Computed values

[r2SCAN+SOC] Hf2Nb2VC5 (R3m, rhombohedral), titanium on the vanadium site, 1 out of 4 (remark: doubtful: it includes the strain energy of another functional's geometry): substitution energy = -1.2 eV
[HSE06 hybrid DFT] Ba3Ag2Sn2, slab model of the (001) surface, approximately 8 Å thick, indexed in the ordered unit cell, with In on the outermost Sn sites: density of electronic states g(E) within roughly 0.2 eV on either side of the Fermi level = 0.876 states/eV per atom
[DFT-LDA] In7AlSb8 (Amm2, orthorhombic), neutral aluminum-on-antimony antisite (site 4 of 4), 32-atom cell, μi = μi(pure element) (remark: doubtful: it includes the strain energy of another functional's geometry): formation energy E_f = 1.8 eV
[DFT (PBEsol)] EuCl2 (Pnma), neutral Cl interstitial, 24-atom cell: total spin magnetic moment of the cell = 55 μB, largest on-site spin moment = 6.822 μB
[PBEsol+SOC] FePS (P21/c, monoclinic): calculated largest gap near EF = 0.518 eV, calculated E_LUMO − E_HOMO = 0.518 eV [experiment: band gap = 0.25 eV (arsenopyrite type, ceramic, thermal gap, from data above 500 K, resistivity versus temperature)]
[HSE06 hybrid DFT] In6As5Sb (P-1, triclinic), germanium on the arsenic site (site 2 of 3), 1 out of 10 (remark: doubtful: it includes the strain energy of another functional's geometry): substitution energy = 0.9 eV
[PET-MAD-S 1.6 (machine-learned potential)] NbW3CN3 (P-6m2, hexagonal), antimony on the tungsten site, 1 out of 9: substitution energy = 3.8 eV
[r2SCAN meta-GGA] Rh7Pt (Immm, orthorhombic): calculated band gap = 0.0 eV
[r2SCAN meta-GGA] AgCu3 (P4/mmm), neutral Cu vacancy (next to 12 Cu), 32-atom cell: average nearest-neighbor outward relaxation at the defect site = -0.045 Å, greatest distance moved by any host atom = 0.094 Å
[DFT (PBEsol)] Ta2W (I4/mmm, tetragonal): calculated band gap = 0.0 eV
[r2SCAN meta-GGA] TiCoNiCu (F-43m, cubic), rhodium on the nickel site, 1 out of 8: density of electronic states g(E) within roughly 0.4 eV on either side of the Fermi level = 0.480 states/eV per atom
[r2SCAN+rVV10] Mo2Se3Te (P3m1): lattice constant a = 3.366 Å, c-axis length = 13.37 Å
[DFT (PBEsol)] Ca2MnPd9 (P4/mmm), neutral Pd-on-Ca antisite, 24-atom cell: density of electronic states g(E) within roughly 0.4 eV on either side of the Fermi level = 0.935 states/eV per atom, near-EF spin polarization = 1.04 %, total spin magnetic moment of the cell = 9.549 μB, largest on-site spin moment = 3.978 μB
[optB88-vdW] HfSnS2Te2 (P-3m1, trigonal), neutral hydrogen interstitial defect, 24-atom cell, μi = μi(pure element) (remark: doubtful: it includes the strain energy of another functional's geometry): formation energy E_f = 0.5 eV
[r2SCAN meta-GGA] Pb2CdS3 (Imm2), (100) surface, 4.2 Å film: surface formation energy = 0.2 J m-2
[HSE06 hybrid DFT] Y3PSb2 (I4/mmm, tetragonal), (001) face, 8.9 Å slab (remark: doubtful: it includes the strain energy of another functional's geometry): surface formation energy = 0.4 J m-2